Calculated properties

cyclo[C(CH2CH3)(SiCl2)CHCHCHCH] adsorbed on Ru/Si-terminated CsCl-type RuSi(110) by rev-vdW-DF2 → net Bader charge of the adsorbate -0.27 e, change in work function due to adsorption of one adsorbate per 1.7 nm² -0.45 eV, highest harmonic vibrational frequency of the adsorbate 3096 cm-1
InGaZnO4 quenched into the amorphous state at 3 K ps⁻¹, O atom (neighbours Zn at 1.92 Å (which has 4 O), Zn at 1.96 Å (4 O), In at 2.27 Å (5 O), In at 2.27 Å (6 O); 2.49 Å from the defect) at an O vacancy (charge +2; the missing O was bonded to 2 In and 1 Zn; nearest metals In at 2.2 Å, Zn at 2.5 Å, Ga at 2.9 Å, In at 3.4 Å and Zn at 3.5 Å) by r²SCAN with half a core hole (remark: such values missed their lab check; a learned potential made the glass) → change in oxygen K-edge X-ray absorption onset energy from that of the same atom without the defect 0.11 eV, O K-edge XAS spectral centroid relative to that of the same atom in the absence of the defect -0.13 eV
free pair of neutral cobalt and tantalum atoms, lowest electronic state found, relative to the separated-atom limit by scalar-relativistic Hartree-Fock (remark: not checked against measurements; lacks spin-orbit coupling, which matters here) → two-body interaction energy at 1 Å separation 130.9 eV, two-body interaction energy at 1.1 Å separation 79.67 eV, two-body interaction energy at 1.2 Å separation 49.32 eV, two-body interaction energy at 1.3 Å separation 31.47 eV, two-body interaction energy at 1.4 Å separation 21.02 eV, two-body interaction energy at 1.5 Å separation 14.85 eV
amorphous In-Ga oxide (In:Ga = 1:1), O atom (bonded to 2 In and 2 Ga; 3.45 Å from the defect) at an O vacancy holding two H (charge +2; as one H on metal and a hydroxyl; the missing O was bonded to 1 In and 2 Ga; nearest metals Ga at 1.6 Å, In at 2.1 Å, Ga at 2.7 Å, Ga at 3.0 Å and In at 3.2 Å) by r2SCAN (remark: not checked against measurements; a learned potential made the glass; without the cell's charged background, about 0.2 eV higher per unit of positive charge; with the core hole its sign may differ) → O 1s BE shift (initial state only) vs. mean O BE of the defect-free film -0.05 eV, O 1s BE shift (initial state only, same atom, defective minus pristine) -0.18 eV
β-Si3N4(0001) with 6.0 NH2 and 6.0 NH per nm², Al atom (bonded to 2 C and Cl, and to N of the surface) of intact adsorbed AlMe2Cl, coverage 0.67 per nm² by r²SCAN ΔSCF on r²SCAN+rVV10 geometries (remark: its lab check passed, but had no case like this; its calibration, in a metal, may not carry over) → Al 2p3/2 core-electron binding energy (CEBE) from the adsorbate-free substrate's vacuum level on a scale anchored to one measured line 77.04 eV
Ru(0001)-(1×1)-H with H in all fcc hollows, C atom (bonded to H, C and N; one of 2 alike) of intact adsorbed 1,3-dimethylimidazol-2-ylidene, adsorbed at a surface density of 0.99 × 10¹⁴ per cm² by r²SCAN+rVV10 (remark: at best metastable, as a reacted form is lower) → C-H bond distance 1.07 angstrom, r(C-C) 1.34 angstrom, C-N bond distance 1.38 angstrom, height above the topmost non-hydrogen atom of the adsorbate-free surface 4.9 angstrom
gas-phase dissociative electron attachment e⁻ + tBuOH → tBu⁻ + OH, parent molecule: tert-butanol by CCSD(T)//ωB97X-D3(BJ) (remark: not checked against measurements) → thermochemical threshold at 0 K 4.09 eV
an isolated pair of neutral Tc and Au atoms, lowest electronic state found, relative to the separate atoms by scalar-relativistic r²SCAN (remark: not checked against measurements; r2SCAN's free Tc atom has a configuration that isn't the lowest in CCSD(T)) → two-body interaction energy at 1.1 Å separation 161.0 eV, two-body interaction energy at 1.2 Å separation 101.5 eV, two-body interaction energy at 1.3 Å separation 64.52 eV, two-body interaction energy at 1.4 Å separation 41.34 eV, two-body interaction energy at 1.5 Å separation 26.36 eV, two-body interaction energy at 1.6 Å separation 16.19 eV
GePtZr in Pnma, geometry optimized at the r²SCAN level, axis convention b < a < c by PBEsol (remark: its Fermi surface is small, so slight doping could change this greatly) → ballistic-limit conductance per cross-sectional area, current crossing the (111) plane 0.0548 ×10¹⁵ S/m²
Si(100)-(2×1), with one OH and one H on each dimer, and every OH on the same side of the row, reaction O-H* + AlCl3 → O-AlCl2* + HCl (first ligand exchange), 1.18 nm² cell by HSE06-D3(BJ)//r²SCAN+rVV10 (remark: its k-points omit Γ, so the gap may be too wide) → computed gap between the highest occupied and lowest unoccupied levels of the unreacted thin slab (surface states included) 1.99 eV, E_HOMO (slab, vs. vacuum, before reaction) -5.25 eV, lowest unoccupied eigenvalue of the slab prior to the step (E_vac = 0) -3.26 eV, computed E_LUMO − E_HOMO of the thin slab in the TS configuration (surface states counted) 1.99 eV, computed thin-slab E_g including surface states after reaction and desorption of any gaseous byproduct 1.98 eV, highest occupied level of the slab relative to the vacuum level after the reaction and removal of any gaseous product -6.15 eV
Pt single atom on a free-standing 1H-MoS2 monolayer with a single O-for-S substitution in the top S layer by rev-vdW-DF2 on r²SCAN+rVV10 geometries (remark: the same calculation in r2SCAN+rVV10 missed its lab check) → adsorption energy at the most stable site, relative to the isolated atom (positive = bound) 3.09 eV, E_TS − E_free atom for penetration through the sheet 1.85 eV, relative energy of the deepest site (zero: adatom on pristine sheet) -0.01 eV, transition-state energy for passing through the sheet, relative to an adatom on the pristine sheet 4.93 eV
clean W(110) compared with amorphous SiO2 with an OH density of 4.1 nm⁻², initial uptake of (cyclopentadienyl)tris(dimethylamido)hafnium after the inhibitor butyl(dimethylamino)dimethylsilane (100 Pa; a full layer wherever it stays), P_prec = 10 Pa by transition-state theory on rev-vdW-DF2//r²SCAN+rVV10 (no better than guessing on published processes) (remark: this method missed its lab check on sticking probabilities; first steps on ideal surfaces, not a film's selectivity; one patch of a glass that a learned potential made; the slab has a lower form; this approach missed its lab check on selectivity; uptake on SiO2 is rough; uptake on W(110) is rough) → log10[uptake rate on W(110) / uptake rate on SiO2] at 150 °C -6.0, log10[uptake rate on W(110) / uptake rate on SiO2] at 250 °C -5.5, log10[uptake rate on W(110) / uptake rate on SiO2] at 350 °C -5.1
wurtzite ZnO in P63mc, Li on Zn's site next to interstitial H, charge 0, C3v symmetry, atom: the defect's Li, with 4 O, 1 H and 3 Zn as neighbours by r2SCAN → ω_E (stiffest axis, all other atoms clamped) 538 cm-1, Einstein wavenumber along the intermediate principal axis (all other atoms fixed) 534 cm-1, lowest vibrational wavenumber from the single-atom partial Hessian (all other atoms frozen) 379 cm-1
MoSi2 in I4/mmm, Sn diffusion by exchange with a vacancy, on the Si sublattice, in a pair with one Si vacancy by r2SCAN (remark: this method missed its lab check; may not be converged with the cell's size) → diffusion activation energy at constant vacancy concentration 0.30 eV
ZrO2 in Pca21, Ce on Zr's site by DD-RSH-CAM (remark: less sure for a partly filled d or f shell; the carriers may be the host's own; a charge may not be stable; not checked against measurements) → (2+/0) level relative to the valence band maximum 1.41 eV, (2+/0) level's depth below the conduction band minimum 5.06 eV, (1-/3-) level relative to the valence band maximum 5.91 eV, (1-/3-) level's depth below the conduction band minimum 0.56 eV
one In atom on unsupported perfect graphene by r²SCAN+rVV10 (remark: not checked against measurements) → through-plane migration barrier across the sheet from the landing site 11.90 eV
fcc silver bicrystal with a Σ3 [1-10] asymmetric tilt boundary joining (441) and (225) planes by RPBE (remark: the same calculation in r2SCAN missed its lab check; sensitive to the k-points) → E_GB 0.170 J/m2
gaseous Co(EtCp)⁻, quartet, anion of: (ethylcyclopentadienyl)cobalt by B2GP-PLYP-D3(BJ)//ωB97X-D3(BJ) (remark: the doublet is spin-contaminated, so the true gap may differ much) → E_elec(S = 1/2) − E_elec(S = 3/2) 0.28 eV
W(110) with 3.5 F per nm² on its terrace, etch step *WF3 + *F → WF4(g) (the W is an adatom, and takes F from the terrace), 1.13 nm² cell by r²SCAN+rVV10 (remark: not checked against measurements) → reaction energy to the adsorbed products, before desorption 0.26 eV
gas-phase electron-impact dissociative ionization Ir(NH2)3 + e⁻ → NH2⁺ + Ir(NH2)2 + 2e⁻ by PBE0-D3(BJ)//ωB97X-D3(BJ) (remark: not checked against measurements; includes a large, rough spin-orbit shift) → thermochemical threshold at 0 K 14.52 eV
amorphous In-Ga-Zn oxide (In:Ga:Zn = 1:4:1), O atom (bonded to 3 Ga; to 3 Ga and 1 Zn without the defect; 2.95 Å from the defect) at an O vacancy holding two H (charge 0; as two H on metals; the missing O was bonded to 1 In and 2 Ga; nearest metals Ga at 2.1 Å, Ga at 2.4 Å, In at 2.5 Å, Ga at 2.9 Å and Ga at 3.3 Å) by r2SCAN (remark: such values missed their lab check; a learned potential made the glass) → ¹⁷O quadrupolar coupling constant C_Q 4.09 MHz, quadrupole asymmetry parameter η 0.22
gas-phase reaction Si(CH3)3(NHSi(CH3)3) + HOSiH2OSiH2OH → Si(CH3)3(OSiH2OSiH2OH) + Si(CH3)3(NH2), second reactant: a molecular model of a pair of neighbouring silanols; surface modeled: silica by transition-state theory with Eckart tunneling on r²SCAN-D4//ωB97X-D3(BJ) (remark: not checked against measurements; a proton relay through the neighboring OH wasn't searched, and can be far lower) → log₁₀[k_∞(100 °C)/(cm³ molec⁻¹ s⁻¹)] -25.0, log₁₀[k_∞(200 °C)/(cm³ molec⁻¹ s⁻¹)] -23.6, log₁₀[k_∞(300 °C)/(cm³ molec⁻¹ s⁻¹)] -22.6, log₁₀[k_∞(400 °C)/(cm³ molec⁻¹ s⁻¹)] -21.9
the aqueous cleavage of the Si-Ge bond of SiH(GeH3)(OH)-GeH3 (a cluster model of SiGe) by HF, 3 further explicit waters, etchant at 1 mol/L, associative path by ωB97M-V/SMD//B3LYP-D4 (remark: this method missed its lab check; ωB97M-V's barriers for Ge and SiGe are far above those from measured etch rates) → Gibbs free energy barrier at 25 °C (largest rise from the reactants or any preceding minimum) 64.8 kJ mol⁻¹, lg(k/s⁻¹) per bond from Eyring theory at 25 °C and c(etchant) = 1 mol/L 1.4, log_10 of the per-bond second-order Eyring rate constant (M⁻¹ s⁻¹) at 25 °C in the dilute limit 1.4
bare TiN(100) versus amorphous TiO2 with 4.1 OH per nm², initial uptake of TiCl4 with no inhibitor, precursor at 10 Pa by transition-state theory on optB88-vdW//r²SCAN+rVV10 (no better than guessing on published processes) (remark: r2SCAN+rVV10 missed its lab check on sticking probabilities; first steps on ideal surfaces, not a film's selectivity; one patch of a glass that a learned potential made; this approach missed its lab check on selectivity; uptake on TiN(100) may be too high; uptake on TiO2 may be too high) → log₁₀ of the uptake-rate ratio of TiN(100) to TiO2 at 150 °C 0.0, log₁₀ of the uptake-rate ratio of TiN(100) to TiO2 at 250 °C 0.0, log₁₀ of the uptake-rate ratio of TiN(100) to TiO2 at 350 °C 0.0
Al(N(CH3)2)2(dmap) adsorbed on Al/Ni-terminated NiAl(110), dmap: 1-dimethylamino-2-propoxide by rev-vdW-DF2 → ΔE_ZPE upon adsorption 0.06 eV, net Bader charge of the adsorbate -0.40 e, change in work function due to adsorption of one adsorbate per 1.64 nm² -1.14 eV, highest harmonic vibrational frequency of the adsorbate 3043 cm-1
third intermediate in the aqueous cleavage of the Si-N bond of Si(SiH3)(NH2)2-NHSiH3 (a cluster model of silicon-rich nitride) by HF2⁻, 3 further explicit waters, etchant at 1 mol/L, associative path; at this point: adduct by B3LYP-D4/C-PCM → d(Si–N) for the bond to the leaving group 2.004 angstrom
aqueous complexation reaction [Al(H2O)6]3+ + C6H15NO3 = [Al(C6H16NO3)(OH)(H2O)4]3+ + H2O, ligand, in any protonation state: triethanolamine by r²SCAN-D4/SMD//B3LYP-D4 with 12 explicit outer waters (remark: the same calculation in ωB97M-V/SMD missed its lab check; the method's mean absolute error on like measurements is 1.9 log units) → log10 of the association constant at 25 °C 4.5
β-Ga2O3 in C2/m, F on O's site next to a vacancy of Ga, charge 0, spin 1, on the Ga site with 4 O at a mean 1.84 Å and the O site with 3 Ga at a mean 1.91 Å, about C1 symmetry, nucleus: O with 3 Ga at 1.87 to 2.01 Å, 3.18 Å from the atom with the most spin by HSE06 (remark: the sign means little, as η is near 1) → C_Q(¹⁷O) -5.70 MHz, η 0.92
gaseous CuCl(C2Me2)⁺, doublet, cation of: (2-butyne)chlorocopper by ωB97X-D3(BJ) → stockholder (Hirshfeld) charge on Cu 0.64 e, stockholder (Hirshfeld) charge on Cl -0.01 e, Hirshfeld charge on the 2-butyne ligand 0.38 e, unpaired spin population on copper from Hirshfeld analysis 0.41, unpaired spin population on chlorine from Hirshfeld analysis 0.52, Hirshfeld spin population on the 2-butyne ligand 0.07
aminated monoclinic HfO2(001), with 3.8 bridging NH2 and 3.8 bridging OH per nm², etch step *Hf + *NH2 + HI(g) → *Hf-I + NH3(g) (HI turning NH2 into NH3), surface unit cell of 1.06 nm² by RPBE//r²SCAN+rVV10 (remark: not checked against measurements; a better way to the gas may need less; no saddle was found; the surface is metastable, as it has a lower form) → overall activation energy with desorption included, taken as the largest climb from any state to a later one 0.24 eV
In-Zn-O in the amorphous phase (In:Zn at. ratio 1:3), O atom (bonded to 4 Zn at 1.89 to 2.02 Å), undefected host, quenched structure no. 3 by r2SCAN (remark: such values missed their lab check; a learned potential made the glass) → ¹⁷O quadrupolar coupling constant C_Q 1.96 MHz, quadrupole asymmetry parameter η 0.73
reaction Co(iPr-amd)2(g) + 2 SiH4(g) → CoSi2(s) + 2 CH3CCH(g) + 4 CH3CN(g) + C2H4(g) + 9 H2(g), iPr-amd: N,N'-diisopropylacetamidinate by ωB97M(2) with measured sublimation enthalpies and rev-vdW-DF2's formation energy of the solid (remark: the same calculation in ωB97M-V missed its lab check) → ΔH_rxn(298 K) 7.41 eV